First-principles data

Formula	System	Method	Remark	Principal ²⁷Al hyperfine value (smallest in size) [MHz]	Principal ²⁷Al hyperfine value (middle in size) [MHz]	Principal ²⁷Al hyperfine value (largest in size) [MHz]
AlN (aluminum nitride)	Zn–Ge complex (ZnAl–GeAl), charge -1, spin 1/2, about C1 symmetry, nucleus: Al with 4 N at 1.89 to 1.90 Å, 5.22 Å from the atom with the most spin	HSE06 hybrid DFT	this charge is never the stable one; the isotropic part lacks core polarization	13.2	13.3	14.6